Q: What does rVV10 give for MoSSe3Ta (P3m1, no. 156)?
A: The elastic constant C33 is 57.38 GPa, the elastic constant C44 is 9.61 GPa and the Poisson's ratio (Voigt–Reuss–Hill average) is 0.277.

Task: estimate the HSE result for V2Os (P-3m1).
Answer: elastic constant C33 472.2 GPa, elastic constant C44 175.0 GPa, Poisson's ratio (Voigt–Reuss–Hill average) 0.278, isotropic aggregate VP 6.407 km s⁻¹, polycrystalline transverse sound velocity 3.551 km s⁻¹ and Debye temperature from elastic constants 498.8 K

Task: estimate the GGA-PBEsol result for Ti3WZn2 (P4/mmm, no. 123).
Answer: elastic constant C33 170.6 GPa, elastic constant C44 79.02 GPa, ħω_p (directional average) 3.614 eV, bare in-plane plasma frequency ωp,ab 4.095 eV, ħω_p,c 2.373 eV and ⟨ρλ⟩ (orientational average) 12.38 10⁻¹⁶ Ω m²

Q: What does B3LYP+SOC give for CsRbBr2F2 (I4mm)?
A: The elastic constant C33 is 30.63 GPa, the elastic constant C44 is 2.87 GPa, the Poisson's ratio (Voigt–Reuss–Hill average) is 0.344, the isotropic aggregate VP is 2.454 km s⁻¹, the polycrystalline transverse sound velocity is 1.198 km s⁻¹ and the Debye temperature from elastic constants is 127.2 K.